compound & space group & method & remark & net magnetic moment [μB/atom] \\
\hline
B$_{13}$Li$_3$N$_{14}$ & #4 & r²SCANh & - & 0.00 \\
Ca$_3$Na$_2$Sb$_4$ & #2 & r²SCAN+rVV10 & - & 0.00 \\
GePPd$_6$Si & #174 & r2SCAN meta-GGA & - & 0.00 \\
Be$_2$IP & #59 & r²SCAN+rVV10 & - & 0.00 \\
CsGeI$_6$K & #82 & r²SCAN+rVV10 & - & 0.00 \\
Ba$_2$La$_2$O$_{12}$W$_2$Zn & #148 & r2SCAN meta-GGA & - & 0.00 \\
Ca2PI & R-3m & HSE06 hybrid DFT & - & 0.00 \\
Ba$_2$O$_4$Ti & #11 & DFT (PBE) & - & 0.00 \\
F$_6$GdK$_3$ & #14 & r²SCAN+rVV10 & the magnetic order is undecided & 0.70 \\
Bi$_2$Pd & #205 & r2SCAN meta-GGA & - & 0.00 \\
BaHfO$_4$Sr & #62 & HSEsol & - & 0.00 \\
Cu$_2$MgPr & #166 & r2SCAN meta-GGA & 4f moments left out & 0.00 \\
Cr$_3$Li$_9$N$_8$ & #25 & r2SCAN meta-GGA & - & 0.00 \\
CsI$_6$RbSn$_2$ & #194 & r²SCAN+rVV10 & - & 0.00 \\
YMn6Sn6 & P6/mmm & r²SCAN+rVV10 & the magnetic order is undecided & 1.57 \\
Cu$_2$LaNaP$_2$ & #194 & r2SCAN meta-GGA & - & 0.00 \\
FH$_3$KO$_4$P & #1 & r²SCAN+rVV10 & - & 0.00 \\
AlLi$_4$O$_6$Sb & #5 & r²SCAN+U & - & 0.00 \\
RbMg4Bi3 & P4/mmm & DFT (PBE) & - & 0.00 \\
beta-Bi$_2$O$_3$ & - & r²SCAN+rVV10 & - & 0.00 \\
CoCs$_2$O$_3$ & #5 & r²SCAN+U & the magnetic order is undecided & 0.50 \\
B$_2$C$_2$Mg & #164 & HSE06 hybrid DFT & - & 0.00 \\
cubic K2LiAlF6 & Fm-3m & PBE0 & - & 0.00 \\
CaI$_2$N$_2$Sr$_3$ & #8 & r2SCAN meta-GGA & - & 0.00 \\
CaCo$_2$O$_6$ & #162 & r2SCAN meta-GGA & - & 0.44 \\
Be$_2$NiRu & #225 & r2SCAN meta-GGA & - & 0.00 \\
CoCrH$_2$O$_4$ & #26 & r2SCAN meta-GGA & - & 0.00 \\
Br$_3$Sc & #194 & r²SCAN+D4 & - & 0.00 \\
ordered Na$_{0.25}$Li$_{0.75}$N & #65 & r2SCAN meta-GGA & - & 0.00 \\
GeMnRh & #62 & r2SCAN meta-GGA & - & 1.31 \\
ThZrCl8 & I-4 & r²SCAN+rVV10 & - & 0.00 \\
CeZn$_2$ & #74 & DFT (PBE) & - & 0.32 \\